Computed values

gaseous Ru(PhEt), name: (ethylbenzene)ruthenium / G0W0@ωB97X-D3(BJ)//ωB97X-D3(BJ) (remark: not checked against measurements) / binding energy of occupied level 25, counted from the highest, with levels of like energy grouped 24.7 eV / binding energy of occupied level 26, counted from the highest, with levels of like energy grouped 26.3 eV